First-principles data

1. ordered Hg0.25Zn0.75S (Pm), substitutional P on the S site (site 3 of 4), sublattice concentration 1/16: r²SCAN lattice constant a 6.434 Å, lattice constant b 3.860 Å, lattice constant c 6.773 Å, mean distance from the doped site to its 4 nearest neighbours 2.311 Å, change in volume per atom -0.051 %